{"formula": "first transition state for In–P bond cleavage in In(OH)2(H2O)-PH2 (InP cluster model) by HF in water", "case": "1 further explicit water, etchant at 1 mol/L, a path on which the metal first binds the new group; at this point: H transfer", "xc": "ωB97M-V/SMD//B3LYP-D4", "In-P Wiberg bond order (bond to the leaving group)": 0.68, "intrinsic atomic orbital charge on the central In [e]": 1.45, "intrinsic atomic orbital charge on the leaving P [e]": 0.00}